DFT results

Within hybrid DFT (HSE06), the C-C pair (C_{N}–C_{N}) in c-boron nitride (charge -1, spin 1/2, about C2v symmetry, nucleus: B with 1 C at 1.56 Å and 3 N at 1.57 to 1.58 Å, 1.56 Å from the atom with the most spin, mean of 4 alike) (remark: in a test radical the isotropic part was over 25% off the all-electron value) is found to have an a_iso(¹¹B) of -9.86 MHz and a ¹¹B anisotropic hyperfine constant b (A∥ = a + 2b) of 1.09 MHz.
Within ωB97M-V/C-PCM//B3LYP-D4, aqueous-phase Sn–O bond cleavage of Sn(OH)3–OIn(OH)2(H2O) by the HF2⁻ anion (IGZO/ITO-type cluster model of an oxide of In, Ga, Zn or Sn) (3 further explicit waters, etchant at 1 mol/L, a path on which the metal first binds the new group) (remark: this method missed its lab check; the change with temperature is unreliable; the metal has fewer neighbors than in many solids, so may react far more easily than its film; the metal may hold too few waters; ωB97M-V's barriers on metals are below measured ones; forms with a further bridge, which can be much lower, were left out) is found to have a log10 of the per-bond transition state theory rate in s⁻¹ at 80 °C in 1 M etchant of 1.5.
HF-mediated Si–O bond scission in the SiO2 model cluster SiF3-OSiH3 in water (1 further explicit water, etchant at 1 mol/L, associative path) was studied in ωB97M-V/SMD//B3LYP-D4 (remark: this method missed its lab check), where its gas-phase ΔEel part of the activation Gibbs energy at 25 °C equals 138.9 kJ/mol, its continuum solvation contribution to the Gibbs energy of activation at 25 °C equals -132.3 kJ/mol, its ZPE part of the Gibbs barrier (25 °C) equals 9.5 kJ/mol, its thermal enthalpy contribution to the Gibbs free energy of activation at 25 °C equals 0.1 kJ/mol and its contribution of the entropy of activation to ΔG‡ at 25 °C (−TΔS‡) equals 42.2 kJ/mol.
Within r2SCAN molecular dynamics, the recoil ejection of W from the surface of F-modified W(110) (7.1 F nm⁻² added to the bare surface) (kick along the outward normal to the W atom, which has 10 W-W and 2 W-F bonds to the surface and lies 1.55 Å below the highest atom, 0.85 nm² cell at 0 K, one trajectory after a recoil of 11.98 eV, the departing fragment being the kicked atoms with any ligands that hung on them, less any that have broken away) is found to have a largest surface-ward force on the departing fragment of 6.53 eV/Å and a height gained by the departing fragment at the maximum pull-back force of 0.63 angstrom.
Within DFT-PBEsol, GB diffusion of Sb in the Σ5 (310)[001] symmetric tilt GB of fcc Rh (remark: the same calculation in r2SCAN missed its lab check; may depend on the cell's width) is found to have a Q ∥ [001] (incl. any defect formation) of 1.72 eV, a change in diffusion activation energy from bulk to boundary (direction of lowest activation energy) of -1.97 eV and a lowest grain-boundary diffusion activation energy relative to bulk, including the segregation energy of -2.70 eV.
Within ωB97X-D3(BJ), the homogeneous gas reaction in which Co(CO)2(NO) oxidatively adds HBr to afford CoHBr(CO)2(NO) (remark: spin-contaminated; the path may end in a higher isomer of the product) is found to have a reaction entropy change ΔS at 298 K and a pressure of 1 bar of -150.8 J/(mol K) and a zero-point vibrational energy contribution to the heat of reaction of 10.0 kJ/mol.
Within ωB97M-V//ωB97X-D3(BJ), the gas-phase dissociation CrCpF → CrF + Cp (remark: not checked against measurements) is found to have a bond dissociation energy (BDE) at 0 K of 3.21 eV.
Within DFT (r2SCAN), C on the Al site (C_{Al}) in Ga7AlAs8 [F-43m] (an ordered alloy) is found to have a net atomic charge of C from Bader analysis, defect charge state +1 of -0.82 e, a net atomic charge of C from Bader analysis, defect charge state 0 of -0.74 e and a net atomic charge of C from Bader analysis, defect charge state -1 of -0.93 e.
Within PBE0-D3(BJ)//ωB97X-D3(BJ), the gas-phase dissociative electron attachment e⁻ + LaCp2(SiH3) → LaCp2 + SiH3⁻ (remark: not checked against measurements) is found to have a 0 K thermochemical limit for the reaction of 1.22 eV.
Within rev-vdW-DF2, the band of the O-H stretch of OH bonded to B (one mode per cell) at the reacting site before the step B-O-H* + Hf(NMe2)4 → B-O-Hf(NMe2)3* + HNMe2 (earlier: BCl3 binds at O-H and loses Cl as HCl, then H2O replaces the grafted group's Cl with OH, releasing HCl (twice)) on hydroxylated (101) face of α-cristobalite SiO2 with 4.9 OH nm⁻² present as single silanols (1.6 nm² cell) (remark: such values missed their lab check in r2SCAN+rVV10) is found to have a harmonic frequency of 3683 1/cm.
a single Zn adatom on bare InAs(110) was studied in r2SCAN+rVV10 (remark: this method missed its lab check on barriers), where its adatom migration barrier for hopping in the most favorable direction equals 0.488 eV and its adatom migration barrier for hopping in the second most favourable direction equals 0.793 eV.
Within RPBE on r2SCAN geometries, Zn migration by the vacancy mechanism in RuSi [Pm-3m] (on Si's site, paired with a vacancy of Si) (remark: the same calculation in r2SCAN missed its lab check; may not be converged with the cell's size) is found to have a diffusion activation energy at constant vacancy concentration of 1.95 eV.
Within HISS, an N vacancy near the interface of Al0.5Ga0.5N strained in-plane to the GaN(0001) lattice (1.6 Å into the GaN from interface 1, the Ga face, (0001), of GaN against Al0.5Ga0.5N, at a site bonded to 4 Ga, Fermi level at the VBM of GaN, against N2 molecules) (remark: one site in one model; not checked against measurements) is found to have a formation energy (q = +3) of -0.68 eV, a formation energy (q = +2) of 0.22 eV, a formation energy (q = +1) of 1.08 eV, a formation energy (q = 0) of 4.71 eV and a formation energy (q = -1) of 8.39 eV.
a heterobilayer of ZrSSe over PtSe2, stacked AbC CaB, with atomic planes S, Zr, Se from the bottom up in the upper layer (sites lettered from the bottom, anions in capitals, strained to a common lattice) was studied in optB86b-vdW (remark: not checked against measurements), where its electrostatic potential difference (vacuum above minus vacuum below) equals -176.3 mV.
One impact of a neutral 25 eV Ar atom on bare alpha-Al2O3(0001) (incident along the normal, on a line that passes 0.74 Å from O 0.1 Å below the top and 1.36 Å from Al at the top, slab at 0 K) was studied in r2SCAN molecular dynamics (remark: not checked against measurements; one trajectory, not a mean), where its final number of broken substrate bonds equals 0.00.
An O atom (bonded to 4 Zn; 2.50 Å from the defect) at interstitial H (charge -1; as H on metal; nearest metals Zn at 1.6 Å, Zn at 1.7 Å, Zn at 2.8 Å, Zn at 2.8 Å and Ga at 2.9 Å) in amorphous 1:3:6 indium-gallium-zinc oxide was studied in LAK on r2SCAN geometries (remark: such values missed their lab check; a learned potential made the glass; usually not the lowest form at this charge; includes a lasting rearrangement of the glass; the sign means little, as η is near 1), where its NQCC C_Q for ¹⁷O equals 1.84 MHz.